Computed values

The H interstitial (H_i) in Ba8Pd15B (R3m) was studied in r2SCAN (remark: in a cell of 24 atoms), where its H–host binding energy for a single guest atom equals 0.67 eV and its volume change on inserting one H atom equals -6.5 Å³.
Ta3NbAs4 (Pmm2) was studied in r2SCAN, where its cell volume per atom equals 17.4 A^3/atom.
Within HSE06, KCa13Sb7 (P4/nmm) is found to have a calculated electronic band gap of 0.27 eV.
Within r2SCAN, Li2Ba2Sr2Sc2HfO8Te2 (I4/mmm) is found to have a magnetization M of 0.00 μB per atom.